Calculated properties

a free-standing (001) film of 10 cation layers cut from rutile (P42/mnm) TiO2, 2×2 cell, with 2 × (3 O replaced by 2 N) on each face per 84 Å² cell | r2SCAN+rVV10 (remark: not checked against measurements) | mean bond length of N bound to 3 cations (at the face with the lower vacuum level): 1.94 Å | mean Bader charge of N bound to 3 cations (at the face with the lower vacuum level): -1.43 e | mean bond length of N bound to 4 cations (at the face with the lower vacuum level): 2.00 Å | mean Bader charge of N bound to 4 cations (at the face with the lower vacuum level): -1.43 e | mean bond length of O bound to 2 cations (at the face with the lower vacuum level): 1.85 Å | mean Bader charge of O bound to 2 cations (at the face with the lower vacuum level): -1.11 e